Simulation summary

With B2GP-PLYP-D3(BJ)//ωB97X-D3(BJ), we obtain for gaseous W(OMe)2 (name: dimethoxotungsten) (remark: not checked against measurements; a ground state's spin is unsure) a vertical ionization potential of 6.56 eV and an IE_ad of 6.52 eV.

With r2SCAN-D4//ωB97X-D3(BJ), we obtain for gaseous AuMe(PMe3) (name: methyl(trimethylphosphine)gold) (remark: not checked against measurements) a vertical ionization potential of 8.04 eV and an IE_ad of 7.58 eV.

Calculations on gaseous NFBr (name: bromofluoronitrogen) with r2SCAN-D4//ωB97X-D3(BJ) (remark: not checked against measurements) yield a vertical ionization potential of 10.57 eV, an IE_ad of 10.44 eV, a vertical first electron affinity of 1.03 eV, an AEA (anion consists of loosely bound fragments) of 1.90 eV and a VDE (fragmented anion, loosely held together) of 3.35 eV.

With PBE0-D3(BJ)//ωB97X-D3(BJ), we obtain for gaseous RhCp(CO)(PF3) (name: carbonyl(cyclopentadienyl)(trifluorophosphine)rhodium) (remark: not checked against measurements) a vertical ionization potential of 7.72 eV, an IE_ad of 7.35 eV, an adiabatic electron affinity E_ea of 0.76 eV and a vertical electron detachment energy of the anion of 1.62 eV.

Calculations on gaseous PO2Br (name: bromodioxophosphorus) with PBE0-D3(BJ)//ωB97X-D3(BJ) (remark: not checked against measurements) yield a vertical ionization potential of 11.70 eV, an IE_ad of 11.58 eV, a vertical first electron affinity of 0.88 eV, an adiabatic electron affinity E_ea of 2.33 eV and a vertical electron detachment energy of the anion of 3.58 eV.

With r2SCAN-D4//ωB97X-D3(BJ), we obtain for gaseous CH2SH (name: sulfanylmethyl radical) (remark: not checked against measurements) a vertical ionization potential of 7.80 eV and a vertical electron detachment energy of the anion of 1.12 eV.

Calculations on gaseous Ti(SiH3)(OMe)3 (name: trimethoxo(silyl)titanium) with ωB97M-V//ωB97X-D3(BJ) (remark: not checked against measurements) yield a vertical ionization potential of 8.58 eV, an ionization energy (adiabatic, cation rearranged) of 6.14 eV, an adiabatic electron affinity E_ea of 1.02 eV and a vertical electron detachment energy of the anion of 1.84 eV.

Calculations on gaseous CBr2 (name: dibromomethylene) with PBE0-D3(BJ)//ωB97X-D3(BJ) yield a vertical ionization potential of 9.41 eV and an IE_ad of 8.62 eV.

Calculations on gaseous ZnH(OMe) (name: hydrido(methoxo)zinc) with ωB97M-V//ωB97X-D3(BJ) (remark: not checked against measurements) yield a vertical ionization potential of 9.71 eV and an IE_ad of 9.30 eV.

With PBE0-D3(BJ)//ωB97X-D3(BJ), we obtain for gaseous C6H5I (name: iodobenzene) a vertical ionization potential of 8.57 eV and an IE_ad of 8.49 eV.

With PBE0-D3(BJ)//ωB97X-D3(BJ), we obtain for gaseous AlH2(hmds) (name: (bis(trimethylsilyl)amido)dihydridoaluminium) a vertical ionization potential of 8.52 eV.

With CCSD(T)//ωB97X-D3(BJ), we obtain for gaseous PH2(OH) (name: hydroxyphosphine) (remark: not checked against measurements) a vertical ionization potential of 10.03 eV and an IE_ad of 9.20 eV.

With B2GP-PLYP-D3(BJ)//ωB97X-D3(BJ), we obtain for gaseous Fe(CO)4(CNMe) (name: tetracarbonyl(methyl isocyanide)iron) (remark: not checked against measurements; the double hybrid and the other functionals disagree) a vertical ionization potential of 9.00 eV and an IE_ad of 8.55 eV.

With CCSD(T)//ωB97X-D3(BJ), we obtain for gaseous InCl2(NH2) (name: amidodichloroindium) (remark: not checked against measurements) a vertical ionization potential of 10.27 eV, an IE_ad of 9.42 eV, a vertical first electron affinity of 0.56 eV, an adiabatic electron affinity E_ea of 1.75 eV and a vertical electron detachment energy of the anion of 3.01 eV.

With CCSD(T)//ωB97X-D3(BJ), we obtain for gaseous SiHClI2 (name: chlorodiiodosilane) a vertical ionization potential of 9.68 eV.

Calculations on gaseous WF5(OEt) (name: ethoxopentafluorotungsten) with B2GP-PLYP-D3(BJ)//ωB97X-D3(BJ) (remark: not checked against measurements) yield a vertical ionization potential of 12.37 eV, a vertical first electron affinity of 1.74 eV, an adiabatic electron affinity E_ea of 2.30 eV and a vertical electron detachment energy of the anion of 2.82 eV.

Calculations on gaseous Ni(CO)3(OH2) (name: aquatricarbonylnickel) with r2SCAN-D4//ωB97X-D3(BJ) (remark: not checked against measurements; the double hybrid and the other functionals disagree) yield a vertical ionization potential of 8.25 eV and an IE_ad of 7.83 eV.

With B2GP-PLYP-D3(BJ)//ωB97X-D3(BJ), we obtain for gaseous RhCl2(OH) (name: dichloro(hydroxo)rhodium) (remark: not checked against measurements; a ground state's spin is unsure; spin-contaminated) a vertical ionization potential of 9.74 eV and a vertical first electron affinity of 2.32 eV.

With PBE0-D3(BJ)//ωB97X-D3(BJ), we obtain for gaseous SiCl(NMe2)2 (name: chlorobis(dimethylamido)silicon) (remark: not checked against measurements) a vertical ionization potential of 7.20 eV, an IE_ad of 5.87 eV, a vertical first electron affinity of 0.56 eV, an adiabatic electron affinity E_ea of 1.49 eV and a vertical electron detachment energy of the anion of 2.19 eV.

Calculations on gaseous SiOBr (name: bromooxosilicon) with PBE0-D3(BJ)//ωB97X-D3(BJ) (remark: not checked against measurements) yield a vertical ionization potential of 10.06 eV, a vertical first electron affinity of 2.57 eV, an adiabatic electron affinity E_ea of 3.12 eV and a vertical electron detachment energy of the anion of 3.59 eV.

Calculations on gaseous B(OEt)2 (name: diethoxoboron) with PBE0-D3(BJ)//ωB97X-D3(BJ) (remark: not checked against measurements) yield a vertical ionization potential of 7.86 eV, an IE_ad of 5.77 eV, a vertical first electron affinity of -0.16 eV, an adiabatic electron affinity E_ea of 0.34 eV and a vertical electron detachment energy of the anion of 0.70 eV.

With CCSD(T)//ωB97X-D3(BJ), we obtain for gaseous Mo(MeCp) (name: (methylcyclopentadienyl)molybdenum) a vertical ionization potential of 6.04 eV and an IE_ad of 5.58 eV.

With r2SCAN-D4//ωB97X-D3(BJ), we obtain for gaseous InMe2Ph (name: dimethyl(phenyl)indium) (remark: not checked against measurements) a vertical ionization potential of 8.38 eV, an IE_ad of 7.76 eV, an adiabatic electron affinity E_ea of 0.60 eV and a vertical electron detachment energy of the anion of 1.28 eV.

Calculations on gaseous AlCl(NH2)2 (name: diamidochloroaluminium) with ωB97M-V//ωB97X-D3(BJ) yield a vertical ionization potential of 9.77 eV.